At the RPBE+D3 level, CuPt-ordered InGaSb2 (R3m) shows a cell volume per atom of 33 Å³ per atom.

At the PBE level, tungsten selenide (WSe₃) (P4/nmm) shows a cell volume per atom of 38 Å³ per atom.